First-principles data

r²SCAN+D4 gives BeCu$_{2}$SiS$_{4}$ (I-42m, no. 121) (+3% biaxial strain in the (100) plane) (remark: without LO-TO splitting) a top zone-centre optical mode of 569 cm-1.